DFT results

1. ZrV2N [P4/nmm, No. 129], on the lattice of ZrTa2N: DFT (r2SCAN) (remark: doubtful) phonon contribution to the basal-plane electrical resistivity at room temperature 254.4 μΩ cm, phonon-induced electrical resistivity in the c direction at room temperature 289.1 μΩ cm, electron-phonon mass enhancement parameter λ 2.072, mean free path of electrons at room temperature 0.726 nm
2. Hf2GaC [R-3m]: DFT (r2SCAN) phonon contribution to the basal-plane electrical resistivity at room temperature 13.57 μΩ cm, phonon-induced electrical resistivity in the c direction at room temperature 44.68 μΩ cm, electron-phonon mass enhancement parameter λ 0.317, mean free path of electrons at room temperature 10.00 nm
3. AlIr2Sn2 [P-3m1, No. 164]: DFT (r2SCAN) phonon contribution to the basal-plane electrical resistivity at room temperature 10.19 μΩ cm, phonon-induced electrical resistivity in the c direction at room temperature 24.14 μΩ cm, electron-phonon mass enhancement parameter λ 0.220, mean free path of electrons at room temperature 17.21 nm
4. Re3Ru5 [P-6m2, No. 187]: DFT (r2SCAN) phonon contribution to the basal-plane electrical resistivity at room temperature 10.05 μΩ cm, phonon-induced electrical resistivity in the c direction at room temperature 14.64 μΩ cm, electron-phonon mass enhancement parameter λ 0.501, mean free path of electrons at room temperature 7.426 nm
5. BaCaPt2N2 [P-4m2]: DFT (r2SCAN) (remark: doubtful) phonon contribution to the basal-plane electrical resistivity at room temperature 3.906 μΩ cm, phonon-induced electrical resistivity in the c direction at room temperature 130.8 μΩ cm, electron-phonon mass enhancement parameter λ 0.110, mean free path of electrons at room temperature 29.68 nm
6. Cu3Ag3Al2 [P-62m, No. 189]: DFT (r2SCAN) phonon contribution to the basal-plane electrical resistivity at room temperature 9.777 μΩ cm, phonon-induced electrical resistivity in the c direction at room temperature 6.519 μΩ cm, electron-phonon mass enhancement parameter λ 0.223, mean free path of electrons at room temperature 20.21 nm
7. SrZn3Al4 [P4/mmm]: DFT (r2SCAN) phonon contribution to the basal-plane electrical resistivity at room temperature 7.615 μΩ cm, phonon-induced electrical resistivity in the c direction at room temperature 27.05 μΩ cm, electron-phonon mass enhancement parameter λ 0.288, mean free path of electrons at room temperature 16.35 nm
8. BaCu2Si [R-3m, No. 166]: DFT (r2SCAN) phonon contribution to the basal-plane electrical resistivity at room temperature 17.92 μΩ cm, phonon-induced electrical resistivity in the c direction at room temperature 76.30 μΩ cm, electron-phonon mass enhancement parameter λ 0.492, mean free path of electrons at room temperature 7.864 nm